Calculated properties

Crystal  Symmetry  Functional  ω_max [cm-1]  ωLO,max at Γ [cm-1]  Average phonon frequency ⟨ω⟩ [cm-1]  Debye temperature from the mean phonon frequency [K]  Largest gap in the phonon spectrum [cm-1]  Zero-point vibrational energy (ZPVE) [meV per atom]
RbNb2PS10  Pc  DFT (r2SCAN)  641  640  253  486  97  47.1